DFT results

formula, symmetry, functional, remark, electron band mass [m₀]
Rb2CuAuC4, Pmmm, r2SCAN, -, 0.37
RbScGeBr6, P312, LDA, doubtful, 4.14
Hf3S4Se2, P31m, rev-vdW-DF2, -, 0.55
AlGeO3, P-31m, r2SCAN, -, 0.43
In6TeS5, Cm, r2SCAN+D3(BJ), -, 0.17
Ag2SnF6, P-31m, r2SCAN+D3(BJ)-ATM, -, 0.47
SrCaBiI, R3m, PBEsol, -, 0.36
YScBi2O8, P2, LDA, -, 0.36
Sc3AlO6, P-3m1, LDA, -, 0.77
Cs2SnCl3Br, I4mm, r2SCAN, -, 0.27
Na2Li2SrP2, R-3m, PBEsol, -, 0.39
GaB4P4Sb, I-4, MS-B86bl, -, 0.31
ordered In0.5Al1.5O3, Cm, PBEsol, -, 0.34
ordered AlP0.2As0.2Sb0.6, R3m, vdW-DF-cx, -, 0.14
ordered Rb0.5Cs0.5ScSe2, P-6m2, LDA, -, 1.66
Ba3Sr3B2P2O6, P-6m2, LDA, -, 0.92
AgCuAlGaTe4, I-4, HSE06, -, 0.12
HfSn3S7Se, P3m1, mTASK, -, 0.59
SrGaTaO5, C2/c, LDA, -, 0.67
ordered Ga0.5Al0.5BN2, R3m, r2SCAN, -, 0.41
AgCd2GaTe4, Pmn21, HISS, -, 0.12
ordered RbCuS0.5Se0.5, Amm2, PBEsol, -, 0.35
CaZnTeO5, C2/c, PBEsol, -, 0.36
HfTiSnS6, R3, vdW-DF2, doubtful: the gap is so narrow that the bands may be inverted, 0.84